K2PtO3 (C2/m), temperature: 300; Boltzmann equation in PET-MAD (on a structure that the potential relaxed and DFT didn't); phonon mean free path at which the normalized cumulative κ_L reaches 0.5 (BTE with an MLFF, T = 300 K): 4.3 nm
MgGeO₂F₂ (#65), temperature: 300; Boltzmann equation in PET-MAD (on a structure that the potential relaxed and DFT didn't); phonon mean free path at which the normalized cumulative κ_L reaches 0.5 (BTE with an MLFF, T = 300 K): 36.3 nm
Cu₂GaAlS₄ (#82), temperature: 300; Boltzmann equation in PET-MAD (on a structure that the potential relaxed and DFT didn't); phonon mean free path at which the normalized cumulative κ_L reaches 0.5 (BTE with an MLFF, T = 300 K): 193.9 nm
LaZnAsO (#129), temperature: 300; Boltzmann equation in PET-MAD (on a structure that the potential relaxed and DFT didn't); phonon mean free path at which the normalized cumulative κ_L reaches 0.5 (BTE with an MLFF, T = 300 K): 24.0 nm
bismuth tellurochloride (BiTeCl) (#186), temperature: 300; Boltzmann equation in PET-MAD (on a structure that the potential relaxed and DFT didn't); phonon mean free path at which the normalized cumulative κ_L reaches 0.5 (BTE with an MLFF, T = 300 K): 22.9 nm
Na2CuP (Cmcm), temperature: 300; Boltzmann equation in PET-MAD (on a structure that the potential relaxed and DFT didn't); phonon mean free path at which the normalized cumulative κ_L reaches 0.5 (BTE with an MLFF, T = 300 K): 9.8 nm
La₄O₄TeSe (#123), temperature: 300; Boltzmann equation in PET-MAD (on a structure that the potential relaxed and DFT didn't); phonon mean free path at which the normalized cumulative κ_L reaches 0.5 (BTE with an MLFF, T = 300 K): 25.2 nm
PtGeS (#31), temperature: 300; Boltzmann equation in PET-OMAD (on a structure that the potential relaxed and DFT didn't); phonon mean free path at which the normalized cumulative κ_L reaches 0.5 (BTE with an MLFF, T = 300 K): 159.7 nm